Computed values

Compound  Space group  Case  Functional  Lattice thermal conductivity κ_L [W m-1 K-1]  Isotopically pure lattice thermal conductivity [W m-1 K-1]  Phonon thermal conductivity for a grain size of 100 nm [W m-1 K-1]  Thermal diffusivity due to phonons [mm²/s]  Anharmonic phonon linewidth as a percentage of phonon frequency (weighted by heat capacity)
KAlH4P4O14  P-1  300 K  r2SCAN+rVV10  2.9  2.9  2.4  1.4  2.1